With ωB97M-V/C-PCM//B3LYP-D4, we obtain for Si-O scission by HF(aq) in SiF<sub>3</sub>-OGa(OH)<sub>2</sub>(H<sub>2</sub>O) (Ga silicate cluster) (associative attack at 1 molar etchant, with 3 more water molecules included explicitly) (remark: this method missed its lab check; in ωB97M-V/SMD it lies below a neighboring minimum, so is no barrier from that side; includes the metal's uptake of water; the metal may hold too few waters; forms with a further bridge, which can be much lower, were left out) a ΔG(isolated reactants → H-transfer TS4) at 25 °C of -30.6 kJ/mol.
With LC-ωPBE-D3(BJ)/SMD//B3LYP-D4, we obtain for the aqueous cleavage of the Si-O bond of SiF3-OHf(OH)3 (a cluster model of a silicate of Hf) by water (3 further explicit waters, in pure water, associative path) (remark: this method missed its lab check; in ωB97M-V/SMD it lies below a neighboring minimum, so is no barrier from that side; includes the metal's uptake of water; the metal may hold too few waters; forms with a further bridge, which can be much lower, were left out) a ΔG(isolated reactants → H-transfer TS4) at 25 °C of -35.0 kJ/mol.
Calculations on the aqueous cleavage of the Si-N bond of Si(NH2)F2-N(SiH3)2 (a cluster model of silicon nitride) by H2PO4⁻ (3 further explicit waters, etchant at 1 mol/L, associative path) with PBE0-D3(BJ)/SMD//B3LYP-D4 (remark: this method missed its lab check; in ωB97M-V/SMD it lies below a neighboring minimum, so is no barrier from that side) yield a ΔG(isolated reactants → H-transfer TS4) at 25 °C of -34.7 kJ/mol.
Calculations on the aqueous cleavage of the Si-Si bond of SiH(NH2)2-SiH3 (a cluster model of silicon-rich nitride) by HF (3 further explicit waters, etchant at 1 mol/L, associative path) with DLPNO-CCSD(T)/CBS//B3LYP-D4 plus ωB97M-V/SMD solvation (remark: this method missed its lab check) yield a Gibbs energy of the fourth transition state relative to the separated reactants (Si-Si breaks, 25 °C) of -13.6 kJ/mol, a relative Gibbs energy of intermediate 4 with respect to the separated reactants, with the bond broken and a new group attached to the center, at 25 °C of -43.5 kJ/mol, a Gibbs energy of the hydrogen-transfer transition state TS5 referenced to infinitely separated reactants at 25 °C of -38.1 kJ/mol and a Gibbs free energy of the product complex relative to the separated reactants at 25 °C of -175.7 kJ/mol.
Calculations on acid hydrolysis of the Ge–O bond in GeF<sub>3</sub>-OSiH<sub>3</sub> (a cluster model of SiGe oxide) with aqueous H<sub>3</sub>O⁺ (associative attack at 1 molar etchant, with 3 more water molecules included explicitly) with ωB97M-V/SMD//B3LYP-D4 (remark: this method missed its lab check; in ωB97M-V/SMD it lies below a neighboring minimum, so is no barrier from that side) yield a ΔG(isolated reactants → H-transfer TS4) at 25 °C of -4.2 kJ/mol.